Calculated properties

formula	symmetry	case	functional	result
ZnHfO₃	R3c	on the lattice of ZnGeO3	r2SCAN+D3(BJ)-ATM	static dielectric constant 12.7
Rb2ZnGeTe4	I-42m	-	GGA-PBEsol	formation energy -0.56 eV per atom